Simulation summary

Formula; System; Method; Remark; Average bond length for the stretching mode [angstrom]
amorphous SiO2 slab bearing 4.1 OH per square nanometer of surface; "band of the Si-O stretch of OH bonded to Si (mixed with the motion of the slab's own bonds; the lower in wavenumber of 2 such; 2 modes per cell) at the reacting site after the step O-H* + O-HfBr3* → (O)2HfBr2* + HBr (earlier: HfBr4 binds at O-H and loses Br as HBr), cell area 1.5 nm²"; rev-vdW-DF2; "one small patch, and a learned potential made the glass; the product may have lower forms"; 1.631
otherwise H-saturated Si(110) surface; band of the antisymmetric Ge-H stretch of GeH3 bonded to Ge (one mode per cell) at the reacting site after the step Ge2H6(g) → GeH3* + GeH3* (at two bonded surface atoms (bare Si and bare Ge)), cell area 1.3 nm²; PBEsol; the product may have lower forms; 1.539
clean Ru(0001) surface; "band of the antisymmetric N-C stretch of CH3 bonded to N (mixed with the rock of CH3 bonded to N; one mode per cell) at the reacting site after the step SiMe3* → SiMe2* + Me* (earlier: SiMe3(NMe2) dissociates at its bond to NMe2), cell area 1.0 nm²"; rev-vdW-DF2; the product may have lower forms; 1.467